Computed values

(100)-oriented double perovskite barium zinc tungstate surface, terminated by half a plane of Ba over O by DFT-r2SCAN -> directionally averaged tensile surface stress 2.6 N/m
monoclinic zirconium dioxide (P2₁/c), Mg_Zr–La_Zr pair by DFT-HSE06 (remark: the host may rearrange around La_Zr–Mg_Zr(-1)) -> binding energy of the complex (positive means attraction) for (La_Zr–Mg_Zr)¹⁻ formed from La_Zr¹⁻ + Mg_Zr⁰ 0.86 eV